r²SCAN+rVV10 predicts that C7H9CuNO7P2 (space group P-1) has an energy above the hull (EAH) of 208 meV/atom, a crystal binding energy relative to isolated atoms of 4.86 eV/atom and a D_calc of 2.35 g cm⁻³.

r2SCAN gives tetragonal MnNi7Bi2As2 (space group I4/mmm) a bandgap calculated with spin–orbit coupling (SOC) of 0.00 eV.

r²SCAN+U gives rhombohedral RaMnF6 (space group R-3m) an average Bader charge of Ra of 1.83 e, an average Bader charge of Mn of 2.27 e and an average Bader charge of F of -0.68 e.

r²SCAN+rVV10 gives monoclinic C7H8N2O2 (space group Cc) an E_form of -0.14 eV/atom.

r²SCAN+U gives tetragonal Rb2Na4Co2O5 (space group P42/mnm) an average electron effective mass of 0.66 m_0.

r²SCAN+U gives triclinic Ba2Cu2RhF12 (space group P-1) an average volume per atom of 13.6 Å^3/atom.

r2SCAN predicts that orthorhombic EuPtSn (space group Pnma) (remark: metallic, and in good metals electrons carry most of the heat) has a Pugh ratio (K/G) of 2.73, a vl of 3.45 km/s, a transverse sound velocity of 1.71 km/s, an average sound velocity of 1.92 km/s, a Debye temp. of 200 K and a κph,min of 0.47 W/m·K.

r2SCAN gives monoclinic CrNi3Pt (space group C2/m) a magnitude of ms(Cr) with SOC of 2.69 Bohr magnetons, a magnitude of ms(Pt) with SOC of 0.15 Bohr magnetons and a net spin moment with SOC of 2.11 μB per formula unit.